Calculated properties

CuSnF6 (C2/c, monoclinic), evaluated at temperature T = 300 K by r²SCAN -> 50% quantile of the κL-weighted phonon frequency distribution for a 100 nm grain size 62 cm-1, 90% quantile of the κL-weighted phonon frequency distribution for a 100 nm grain size 204 cm-1
La2MgGeO6 (R-3, rhombohedral), evaluated at temperature T = 600 K by r²SCAN -> 50% quantile of the κL-weighted phonon frequency distribution for a 100 nm grain size 106 cm-1, 90% quantile of the κL-weighted phonon frequency distribution for a 100 nm grain size 527 cm-1
Mg31ZnO32 (Pm-3m), at 300 K by r²SCAN -> 50% quantile of the κL-weighted phonon frequency distribution for a 100 nm grain size 230 cm-1, 90% quantile of the κL-weighted phonon frequency distribution for a 100 nm grain size 443 cm-1
Sr2PbZrO6 (P21/c, monoclinic), evaluated at temperature T = 300 K by r²SCAN -> 50% quantile of the κL-weighted phonon frequency distribution for a 100 nm grain size 67 cm-1, 90% quantile of the κL-weighted phonon frequency distribution for a 100 nm grain size 265 cm-1
InCr2F6 (C2, monoclinic), evaluated at temperature T = 300 K by r2SCAN+U -> 50% quantile of the κL-weighted phonon frequency distribution for a 100 nm grain size 42 cm-1, 90% quantile of the κL-weighted phonon frequency distribution for a 100 nm grain size 262 cm-1
BaPt2S4 (P21/m, monoclinic), evaluated at temperature T = 300 K by r²SCAN -> 50% quantile of the κL-weighted phonon frequency distribution for a 100 nm grain size 50 cm-1, 90% quantile of the κL-weighted phonon frequency distribution for a 100 nm grain size 168 cm-1
strontium disulfide (SrS2) (I4/mcm, tetragonal), evaluated at temperature T = 300 K by r²SCAN -> 50% quantile of the κL-weighted phonon frequency distribution for a 100 nm grain size 84 cm-1, 90% quantile of the κL-weighted phonon frequency distribution for a 100 nm grain size 154 cm-1
Ca6HfS8 (Fm-3m, cubic), evaluated at temperature T = 300 K by r²SCAN -> 50% quantile of the κL-weighted phonon frequency distribution for a 100 nm grain size 103 cm-1, 90% quantile of the κL-weighted phonon frequency distribution for a 100 nm grain size 210 cm-1
BaBi6O4(PO4)4 (P-1, triclinic), evaluated at temperature T = 300 K by r²SCAN -> 50% quantile of the κL-weighted phonon frequency distribution for a 100 nm grain size 46 cm-1, 90% quantile of the κL-weighted phonon frequency distribution for a 100 nm grain size 359 cm-1
BaY2O4 (Fd-3m), at 300 K by r²SCAN -> 50% quantile of the κL-weighted phonon frequency distribution for a 100 nm grain size 72 cm-1, 90% quantile of the κL-weighted phonon frequency distribution for a 100 nm grain size 173 cm-1
Sr2PbF6 (Immm, orthorhombic), evaluated at temperature T = 300 K by r²SCAN -> 50% quantile of the κL-weighted phonon frequency distribution for a 100 nm grain size 55 cm-1, 90% quantile of the κL-weighted phonon frequency distribution for a 100 nm grain size 200 cm-1
BaTaSbO6 (P-31c, trigonal), evaluated at temperature T = 300 K by r²SCAN -> 50% quantile of the κL-weighted phonon frequency distribution for a 100 nm grain size 60 cm-1, 90% quantile of the κL-weighted phonon frequency distribution for a 100 nm grain size 225 cm-1
CaMg2BiAs (P3m1, trigonal), evaluated at temperature T = 300 K by r2SCAN+rVV10 -> 50% quantile of the κL-weighted phonon frequency distribution for a 100 nm grain size 52 cm-1, 90% quantile of the κL-weighted phonon frequency distribution for a 100 nm grain size 127 cm-1
SrSc2S4 (Pnma, orthorhombic), evaluated at temperature T = 300 K by r²SCAN -> 50% quantile of the κL-weighted phonon frequency distribution for a 100 nm grain size 85 cm-1, 90% quantile of the κL-weighted phonon frequency distribution for a 100 nm grain size 210 cm-1
Sr3CaMn2O5S2 (I-4m2), at 600 K by r²SCAN -> 50% quantile of the κL-weighted phonon frequency distribution for a 100 nm grain size 82 cm-1, 90% quantile of the κL-weighted phonon frequency distribution for a 100 nm grain size 306 cm-1
Ba3Ge6O12N2 (P-3), at 600 K by r²SCAN -> 50% quantile of the κL-weighted phonon frequency distribution for a 100 nm grain size 47 cm-1, 90% quantile of the κL-weighted phonon frequency distribution for a 100 nm grain size 321 cm-1
Sr2BiAlSe5 (Cmc21, orthorhombic), evaluated at temperature T = 600 K by r2SCAN+rVV10 -> 50% quantile of the κL-weighted phonon frequency distribution for a 100 nm grain size 39 cm-1, 90% quantile of the κL-weighted phonon frequency distribution for a 100 nm grain size 141 cm-1
Cr3BO6 (Pnma, orthorhombic), evaluated at temperature T = 300 K by r2SCAN+U -> 50% quantile of the κL-weighted phonon frequency distribution for a 100 nm grain size 136 cm-1, 90% quantile of the κL-weighted phonon frequency distribution for a 100 nm grain size 255 cm-1
Y3CuGeSe7 (P63, hexagonal), evaluated at temperature T = 300 K by r²SCAN -> 50% quantile of the κL-weighted phonon frequency distribution for a 100 nm grain size 39 cm-1, 90% quantile of the κL-weighted phonon frequency distribution for a 100 nm grain size 119 cm-1
CoAuO2 (P63/mmc), at 600 K by r2SCAN+U -> 50% quantile of the κL-weighted phonon frequency distribution for a 100 nm grain size 189 cm-1, 90% quantile of the κL-weighted phonon frequency distribution for a 100 nm grain size 342 cm-1
Y3NiAlS7 (P63, hexagonal), evaluated at temperature T = 300 K by r²SCAN -> 50% quantile of the κL-weighted phonon frequency distribution for a 100 nm grain size 50 cm-1, 90% quantile of the κL-weighted phonon frequency distribution for a 100 nm grain size 125 cm-1
TiVO3 (R3c, rhombohedral), evaluated at temperature T = 600 K by r2SCAN+U -> 50% quantile of the κL-weighted phonon frequency distribution for a 100 nm grain size 127 cm-1, 90% quantile of the κL-weighted phonon frequency distribution for a 100 nm grain size 266 cm-1
ZnMnF4 (P21/c, monoclinic), evaluated at temperature T = 300 K by r2SCAN+U -> 50% quantile of the κL-weighted phonon frequency distribution for a 100 nm grain size 87 cm-1, 90% quantile of the κL-weighted phonon frequency distribution for a 100 nm grain size 217 cm-1
ordered Cd0.5Zn0.5SiP2 (I-4, tetragonal), evaluated at temperature T = 600 K by r²SCAN -> 50% quantile of the κL-weighted phonon frequency distribution for a 100 nm grain size 60 cm-1, 90% quantile of the κL-weighted phonon frequency distribution for a 100 nm grain size 193 cm-1
Sr3Mn2FeO9 (P-3m1, trigonal), evaluated at temperature T = 600 K by r2SCAN+U -> 50% quantile of the κL-weighted phonon frequency distribution for a 100 nm grain size 100 cm-1, 90% quantile of the κL-weighted phonon frequency distribution for a 100 nm grain size 347 cm-1
InAlS3 (Cmc21, orthorhombic), evaluated at temperature T = 600 K by r2SCAN+rVV10 -> 50% quantile of the κL-weighted phonon frequency distribution for a 100 nm grain size 50 cm-1, 90% quantile of the κL-weighted phonon frequency distribution for a 100 nm grain size 168 cm-1
Cs2LiNd(BO3)2 (Pbcm, orthorhombic), evaluated at temperature T = 300 K by r²SCAN -> 50% quantile of the κL-weighted phonon frequency distribution for a 100 nm grain size 46 cm-1, 90% quantile of the κL-weighted phonon frequency distribution for a 100 nm grain size 281 cm-1
Ba3P14 (P21/c), at 600 K by r²SCAN -> 50% quantile of the κL-weighted phonon frequency distribution for a 100 nm grain size 30 cm-1, 90% quantile of the κL-weighted phonon frequency distribution for a 100 nm grain size 79 cm-1
CsGdTe4 (P4/nbm, tetragonal), evaluated at temperature T = 300 K by r2SCAN+rVV10 -> 50% quantile of the κL-weighted phonon frequency distribution for a 100 nm grain size 35 cm-1, 90% quantile of the κL-weighted phonon frequency distribution for a 100 nm grain size 73 cm-1
NiPtO4 (Cmmm, orthorhombic), evaluated at temperature T = 600 K by r2SCAN+U -> 50% quantile of the κL-weighted phonon frequency distribution for a 100 nm grain size 125 cm-1, 90% quantile of the κL-weighted phonon frequency distribution for a 100 nm grain size 259 cm-1
ordered Mg0.5Hg0.5SnAs2 (I-4, tetragonal), evaluated at temperature T = 600 K by r2SCAN+rVV10 -> 50% quantile of the κL-weighted phonon frequency distribution for a 100 nm grain size 50 cm-1, 90% quantile of the κL-weighted phonon frequency distribution for a 100 nm grain size 101 cm-1
InAl2F9 (P321), at 300 K by r²SCAN -> 50% quantile of the κL-weighted phonon frequency distribution for a 100 nm grain size 82 cm-1, 90% quantile of the κL-weighted phonon frequency distribution for a 100 nm grain size 360 cm-1